DFT results

HSE06 on r²SCAN geometries predicts that the P vacancy at the In-core 90° Shockley partial in InP [No. 216] (Burgers vector 1/6⟨112⟩, line along ⟨110⟩, glide plane (111), core structure: glide set, with the double-period reconstruction, one defect per 16.7 Å of line) (remark: the same calculation in r2SCAN missed its lab check in Si; includes the potential of a charged line, which depends on the cell) has a dislocation binding energy of the defect with charge +1, positive if attractive of 1.54 eV. ωB97X-D3(BJ) gives the gas-phase reaction Hf(N(CH3)2)3Cp + cyclo[OSiH2OSiH2] → Hf(OSiH2OSiH2(cyclo[CHCHCHCHCH]))(N(CH3)2)3 (second reactant: a molecular model of a siloxane ring of two Si; surface modeled: silica) a reaction entropy ΔSr (298 K, 1 bar) of -142.7 J/(mol K) and a zero-point vibrational energy contribution to the heat of reaction of 0.1 kJ/mol. HISS predicts that a complex of a W atom occupying an In lattice site and a vacant Ga site (WIn–VGa) in InGaZnO4 [No. 10] (ordered cation arrangement, at the In site with 6 O nearest neighbours, mean distance 2.19 Å, net magnetization 0 μB in charge state 0 and 1 μB in charge state -1, metastable structure in charge state 0) (remark: the same atoms are lower as another defect; such values missed their lab check) has a luminescence band width at 0 K for capture of a hole by the defect with charge -1 of 0.48 eV. DFT-PBEsol predicts that the band of the O-H stretch of hydrogen-bonded OH bonded to Si (one mode per cell) at the reacting site before the step O-H* + O-MoO2Cl* → (O)2MoO2* + HCl (earlier: MoO2Cl2 binds at O-H and loses Cl as HCl) on Si(100)-(2×1) with 0.5 ML OH and 0.5 ML H (one of each on every dimer, OH all on one side of the row) (supercell cross-section 1.2 nm²) (remark: another conformer than in r2SCAN+rVV10) has a harmonic wavenumber of 3246 cm^-1.